DFT results

Q: What does TASK on r²SCAN geometries give for substitutionally Ce-doped Zn2SnO4 (P4122) (12.5% of Sn sites, 1.5×10²¹ cm⁻³) (periodic array of neutral dopants, at the undoped r2SCAN lattice, no spin-orbit coupling) (remark: not checked against measurements)?
A: The theoretical mean energy of the second-lowest Ce f level in the gap (above the valence band edge) is 2.72 eV, the theoretical bottom of the second-lowest Ce f level in the gap (above the valence band edge) is 2.70 eV, the theoretical top of the second-lowest Ce f level in the gap (above the valence band edge) is 2.74 eV, the filling of the second-lowest Ce f level in the gap is 0.0 % and the share on Ce of the second-lowest Ce f level in the gap is 97 %.